formula, space group, theory, remark, result
VTe₅, Cmcm, r2SCAN+rVV10, -, atomic volume 31.6 Å³/atom
Cmcm Hf3AlN(001) on P63/mmc InGaO3(0001), -, r2SCAN+rVV10, -, minimum interfacial distance 2.02 Å; interfacial dipole -0.407 eV
P-3m1 BaMg2P2(10-11) on I-42d CuInSe2(101), -, r2SCAN+rVV10 with HSE06 band edges, -, valence-band offset (BaMg₂P₂ minus CuInSe₂) 0.258 eV; conduction-band offset (BaMg₂P₂ minus CuInSe₂) 1.27 eV
Pm-3m AuZn(111) on R-3m TlSbTe2(0001), -, r2SCAN+rVV10, this method failed a lab check: work of separation, interfacial work of separation 0.673 J/m²
InAl2N3, Cmc21, r2SCAN+rVV10, -, formation energy from the elements -1.16 eV/atom
P4/nmm NdSF(001) on Fm-3m CaS(100), -, r2SCAN+rVV10, -, interfacial work of separation 1.21 J/m²; minimum interfacial distance 2.68 Å; interfacial dipole 1.66 eV
Fd-3m SrPd2(100) on P-42m AgIn5Se8(001), -, r2SCAN+rVV10, this method failed a lab check: work of separation, interfacial work of separation 1.56 J/m²
AuIn₃O₆, P1̄, r²SCAN, -, incompressibility 171 GPa